Computed values

compound & system & theory & highest vibrational wavenumber in the harmonic approximation [1/cm] \\
\hline
[Ba(HPO$_4$)(H$_2$O)$_7$](aq) & distorted dodecahedral, singlet, ligand bound by 1 phosphoryl O, protonated at phosphoryl O; ligand, in any protonation state: phosphate & B3LYP-D4/C-PCM with no outer waters & 3850 \\